* Zr$_{4}$Co$_{7}$Ge$_{6}$ (Im-3m, No. 229), substitutional calcium impurity at the zirconium site (Ca$_{\mathrm{Zr}}$), 1 of 8 replaced: r2SCAN meta-GGA lattice constant a 7.848 angstrom, mean dopant-site bond length (CN = 12) 2.842 angstrom, lattice volume change on a per-atom basis 0.872 %